At the r2SCAN+D3(BJ) level, ordered Mo₀.₇₅W₀.₂₅S₂ (Imm2) (remark: doubtful) shows an electron effective mass m* of 0.62 m_e.